First-principles data

Ta-Au compound Ta4Au [Fmmm, #69], (010)-plane biaxial strain: -3%, cell clamped out of plane / DFT (r2SCAN) / calculated band gap: 0.0 eV
Mg2Pd3Sb [P-3m1] / hybrid DFT (HSE06) / calculated band gap: 0.0 eV
Al6As5Sb [P3m1], -3% biaxial strain in the (0001) plane / DFT-PBEsol (remark: without LO-TO splitting) / highest phonon wavenumber at q = 0 (without LO–TO splitting): 388 1/cm
CdZn4SeTe4 [Imm2, #44] / DFT-PBEsol / volume per atom: 28 Å³ per atom